Simulation summary

According to r2SCAN, N diffusion along the coincidence interface of Cu(111) with N-terminated WC-type TaN(0001) (matched at 4:3 surface cells, rotated by 30°, TaN strained by -0.6% and -0.6%) (remark: this method missed its lab check; an idealized interface) has a segregation energy relative to the most stable site in bulk Cu (negative = favourable) of -0.06 eV.
According to RPBE, scandium at the (001) twist boundary (Σ5) of fcc copper (1.56 solute atoms per nm²) (remark: the same calculation in r2SCAN missed its lab check) has a segregation energy at the most stable site, relative to the most stable site in bulk Cu (negative = bound) of -0.60 eV.